DFT results

Sc₂InN, (10-10)-oriented film, ~14 Å thick, indexed on the ordered crystal's axes, outermost In replaced by Ga; DFT-r2SCAN; vacuum work function 3.4 eV
vanadium oxydifluoride [#9], vanadium-site Fe (Fe_V), 1/8 substitution; DFT-PBEsol (remark: doubtful: the moment doesn't fit the electron count, so bands are partly filled on this k-mesh); net spin magnetic moment per cell 10.59 Bohr magnetons; max. atomic spin moment m_s 3.605 Bohr magnetons
HfFe₄Pt [#216], neutral missing Pt atom (V_Pt), periodic cell with 24 atoms; HSE12s; average DOS within approximately ±0.4 eV of the Fermi level 0.386 states/eV per atom; spin polarisation near the Fermi level -19.63 %; max. atomic spin moment m_s 3.317 Bohr magnetons
Cu3AsSe4 [P-43m], P substituting for As, 1 in 8; DFT-PBEsol; average DOS within approximately ±0.4 eV of the Fermi level 0.433 states/eV per atom
Ti2Rh [I4/mmm], Ru substituting for Rh, 1 in 9; DFT-HSE06; average DOS within approximately ±0.4 eV of the Fermi level 0.394 states/eV per atom
LiLuSTe [#156], (11-20)-oriented surface, 10.2 Å slab; AM05; calculated band gap E_g 1.9 eV
Pt₅PdGe₂Si [#38]; r²SCAN+D3(BJ) (remark: doubtful: it includes the strain energy of another functional's geometry); formation energy -0.5 eV atom⁻¹
CaLa₃Te₄ [#194], Te-site Se (Se_Te) (next to 3 Ca and 3 La), 12.5% Se doping; DFT-r2SCAN; cell parameter a 4.481 Å; c lattice constant 30.61 Å; average distance from the dopant site to its 6 nearest neighbors 3.097 Å; lattice volume change on a per-atom basis -2.321 %
ScZr₃O [#221], Sc-site Ti (Ti_Sc), 1/8 substitution; r²SCAN-L; average DOS within approximately ±0.4 eV of the Fermi level 0.936 states/eV per atom
Rb₂PdF₂Cl₂ [#65], neutral Pd interstitial (Pdᵢ), relative to the pure elements, supercell of 28 atoms; vdW-DF2 (remark: doubtful: it includes the strain energy of another functional's geometry); defect formation enthalpy ΔH_f 0.8 eV
HfZrSe₄I₄ [#1]; rev-vdW-DF2 (remark: doubtful); effective mass of electrons 1.38 m0
Mg₄Pt₂PdAu [#166], (10-10)-oriented surface, 3.9 Å slab; BEEF-vdW; calculated band gap E_g 0.0 eV
LuPd₂Si₂ [#139], neutral missing Si atom (V_Si), relative to the pure elements, supercell of 25 atoms; optB88-vdW (remark: doubtful: it includes the strain energy of another functional's geometry); defect formation enthalpy ΔH_f 1.6 eV
ZrV3Mo2Ge4 [Amm2]; PET-OMat-S (machine-learned potential); incompressibility 161 GPa
YSnSbO₆ [#162]; DFT-PBEsol; formation energy -2.2 eV atom⁻¹
TiAl₃Cu₁₂ [#42]; EAM (force field) (remark: doubtful: it relaxed to a cell whose proportions differ from the given one's by over 8%); speed of sound (shear waves, polycrystal) 1.986 km s⁻¹; Debye temperature from elastic constants 281.1 K